First-principles data

alpha-Al2O3, La_{Al}–Cu_{i}, charge 0, spin 1/2, about C1 symmetry
functional: DD-PBE0 on HSE06 geometries
remark: this charge is never the stable one
net spin on all the Al atoms: 0.23 electrons
net spin on all the Cu atoms: 0.28 electrons
net spin on all the La atoms: 0.08 electrons
net spin on all the O atoms: 0.41 electrons

a-Si3N4 with NH2 and NH surface densities of 4.3 and 4.3 nm⁻², band of the antisymmetric Si-C stretch of CH3 bonded to Si (mixed with the rock of CH3 bonded to Si; the lower in wavenumber of 2 such; 2 modes per cell) at the reacting site after the step N-H* + SiMe3(NMe2) → N-SiMe3* + HNMe2, 1.2 nm² cell
functional: DFT (PBEsol)
remark: one small patch, and a learned potential made the glass; the product may have lower forms
mean length of the stretching bonds: 1.878 Å